First-principles data

With r2SCAN+rVV10, we obtain for the etch step (*Si)GeCl3 + H2O(g) → *SiH + GeCl3(OH)(g) (H2O breaking the last Ge-Si back bond) on Si(111) with a single hydrogen atom chemisorbed on each first-layer silicon atom (1.15 nm² cell) a length of the newly formed Si–H bond in the product of 1.50 Å.

Calculations on the protonolysis channel of the gas-phase NbCl5 + CH3CH(CH3)OH reaction leading to Nb(CH3CH(CH3)O)Cl4 + HCl with PBE0-D3(BJ)//ωB97X-D3(BJ) (remark: the same calculation in ωB97M-V missed its lab check on transition metals' reaction enthalpies) yield a reaction enthalpy ΔHr (298 K) of -38.7 kJ/mol.

Calculations on the aqueous cleavage of the Ge-Cl bond of Ge(OH)3-Cl by H2O2 (keeping its O-O bond) (3 further explicit waters, etchant at 1 mol/L, associative path) with r2SCAN-D4/SMD//B3LYP-D4 (remark: this method missed its lab check) yield a G(reactant complex) − G(separated reactants) at 25 °C of 10.2 kJ/mol, an activation free energy ΔG‡ from the isolated reactants to TS1 at 25 °C (H transfer with formation of the Ge-O bond) of 24.9 kJ/mol, a free energy of the adduct intermediate relative to the isolated reactants at 25 °C of 18.9 kJ/mol, a ΔG(isolated reactants → transition state 2) for cleavage of the Ge–Cl bond at 25 °C of 34.1 kJ/mol and a product-complex free energy at 25 °C, referenced to the free reactants of 20.1 kJ/mol.

Calculations on C on Si's site next to Zr on Si's site in alpha-quartz SiO2 (space group P3221) (charge 0, C1 symmetry, atom: the defect's C, with 4 O as neighbours) with r2SCAN (remark: the structure may be metastable in r2SCAN) yield a single-atom spring constant k_max along the stiffest direction with all other atoms clamped of 43.8 eV/Å², a self-force constant along the middle principal axis with the rest of the lattice frozen of 40.6 eV/Å² and a self-force constant along the softest principal axis with the rest of the lattice frozen of 36.9 eV/Å².

With PBE0-D3(BJ)//ωB97X-D3(BJ), we obtain for gaseous n-C4H10 (name: butane) a vertical IP of 11.07 eV and an IE_ad of 10.01 eV.

With r2SCAN, we obtain for Mg and V co-doped wurtzite AlN (25% and 12.5% of cation sites, respectively) (stress-free, one quasi-random Al30Mg12V6N48 cell) (remark: not checked against measurements) a lattice parameter a of 3.183 Å and a unit-cell dimension along the c axis of 5.033 Å.

Calculations on the reaction [C6H6N]* + Zr(NMe2)4 → NMe2* + [C6H6N]Zr(NMe2)3 (Zr(NMe2)4 = tetrakis(dimethylamido)zirconium) at a full inhibitor layer of aniline (bound by aniline → C6H6N* + ½ H2; 4.5 per nm²) on bare TiN(100) (1.78 nm² cell, gas at 10 Pa) with transition-state theory on optB88-vdW//r2SCAN+rVV10 (remark: not checked against measurements; from a constrained structure, not a true saddle; its electronic state is in doubt; the final products' energy is unknown; with estimated vibrations) yield a lg(r_net / s⁻¹) per site, competing pathways excluded, T = 150 °C of -48.2, a lg(r_net / s⁻¹) per site, competing pathways excluded, T = 250 °C of -40.4 and a lg(r_net / s⁻¹) per site, competing pathways excluded, T = 350 °C of -35.2.

With harmonic transition-state theory on RPBE//rev-vdW-DF2, we obtain for the reaction HI* → H* + I* on Al-terminated θ-CuAl2(001) precovered with 13.7 O per nm² (1.46 nm² cell) (remark: the surface itself rearranges; the layer rearranges into a lower form than its reference; an adsorbed state may be short-lived; the layer has a lower arrangement that the search missed; the barrier may be far too high, as the path may not begin at the reactant's lowest pose; the saddle has no imaginary mode on a rigid slab; counts from the reactant's rearranged layer; the top may be too high, as its layer is in a higher form than the reactant's; may include a further rebuilding of the surface; the saddle is mainly another motion than the bond's breaking; the reactant is unbound in this method, so this means little) a log10 k_fwd (s⁻¹) at 200 °C of -0.2, a log10 k_fwd (s⁻¹) at 300 °C of 2.0 and a log10 k_fwd (s⁻¹) at 400 °C of 3.5.